First-principles data

At the HSE06+D3 level, C<sub>14</sub>H<sub>12</sub>N<sub>2</sub>O<sub>4</sub> [P-1] shows a longest distance from O to its first shell of neighbours of 1.226 Å.

According to r2SCAN meta-GGA, W<sub>10</sub>O<sub>29</sub> [P2/m] (+3.6% shear, axes [001] and [010]) (remark: doubtful: the result may have an error that comes from the set-up or the analysis) has a longest distance from O to its first shell of neighbours of 2.233 Å.

According to HSE06 hybrid DFT, NaAs3O4I2 [Amm2] (at 8 GPa) has a longest distance from O to its first shell of neighbours of 2.034 Å and a change in volume of -13.83 %.

At the HSE06 hybrid DFT level, AlAsO<sub>4</sub> [C222<sub>1</sub>] ((001)-plane biaxial strain: -1%) shows a longest distance from O to its first shell of neighbours of 1.745 Å.

At the r2SCAN meta-GGA level, Lu<sub>4</sub>CO<sub>3</sub> [Cmmm] ((001)-plane biaxial strain: -1.5%) shows a longest distance from O to its first shell of neighbours of 2.399 Å and a strain normal to the (001) plane of 0.869 %.

At the r2SCAN meta-GGA level, NbTaSc<sub>2</sub>O<sub>8</sub> [Pnc2] shows a longest distance from O to its first shell of neighbours of 2.170 Å.

According to HSE06 hybrid DFT, La<sub>4</sub>Mg<sub>4</sub>N<sub>4</sub>SO<sub>3</sub> [Cm] ((001)-plane biaxial strain: +1.5%) has a longest distance from O to its first shell of neighbours of 2.371 Å and a strain normal to the (001) plane of -2.067 %.

According to r²SCAN+D3(BJ), C<sub>2</sub>H<sub>4</sub>O<sub>2</sub>SSe [Pc] (at p = 1.5 GPa) has a longest distance from O to its first shell of neighbours of 1.448 Å and a change in volume of -7.303 %.

At the r2SCAN meta-GGA level, HfTi3O8 [Cm] (+2% biaxial strain in the (001) plane) shows a longest distance from O to its first shell of neighbours of 2.131 Å and a strain normal to the (001) plane of -1.778 %.

According to r2SCAN meta-GGA, ε-Bi<sub>2</sub>O<sub>3</sub> has a longest distance from O to its first shell of neighbours of 2.692 Å.

At the DFT (PBEsol) level, TiHf<sub>2</sub>SiO<sub>8</sub> [Cmm2] shows a longest distance from O to its first shell of neighbours of 2.072 Å.

At the r2SCAN meta-GGA level, Sn<sub>2</sub>ZnMgP<sub>4</sub>O<sub>16</sub> [C2/m] ((001)-plane biaxial strain: -1.5%) shows a longest distance from O to its first shell of neighbours of 1.564 Å and a strain normal to the (001) plane of 0.683 %.